Computed values

We ran DFT-PBEsol on a neutral sulfur vacancy in beta-N2SZr2 (30-site supercell, all Δμ = 0 relative to the elemental phases) and found that its defect formation enthalpy ΔH_f is 3.71 eV. We ran DFT (r2SCAN) on a neutral silicon vacancy (site 2 of 4) in Pd2Si4TiZr (No. 6) (32-site supercell, all Δμ = 0 relative to the elemental phases) (remark: doubtful: it includes the strain energy of another functional's geometry) and found that its defect formation enthalpy ΔH_f is 0.57 eV.